Simulation summary

optB88-vdW//r2SCAN+rVV10 run on bare Ru(0001), reaction Ru(EtCp)2 → C14H17Ru* + H* (by C-H scission; Ru(EtCp)2 = bis(ethylcyclopentadienyl)ruthenium), 1.01 nm² cell (remark: not checked against measurements) finished: reaction energy with the products still adsorbed and the surface annealed, referenced to the separated reactants = -2.28 eV
HSE06-D3//r2SCAN+rVV10 run on B2H6 adsorbed on a bare MgO(100) slab, coverage 0.71 per nm², reacted: 1 of its B on 2 Mg and 1 O, rearranged, and in the adsorbate 1 B-H bond opened (remark: not checked against measurements; other products may be lower) finished: E_ads for reactive adsorption from the gas phase (negative if exothermic) = -1.43 eV